First-principles data

Calculations on a surface Mo atom (bonded to 2 O and 10 Mo, and to O of the adsorbate; 1.1 Å below the adsorbate-free surface's top heavy atom) beside reacted dicobalt hexacarbonyl tert-butylacetylene (rearranged) on O(2×1)/Mo(110) with threefold-hollow adsorption at θ_O = 0.5 (adsorbed at an areal density of 0.55/nm²) with RPBE ΔSCF on r2SCAN+rVV10 geometries (remark: its lab check passed, but had no case like this; other products may be lower) yield an EB(Mo 3d5/2) (EF = 0, calibrated to one experimental line) of 228.36 eV and a molybdenum 3d5/2 core-electron binding energy shift (ΔCEBE) from the same level in the substrate of 0.46 eV.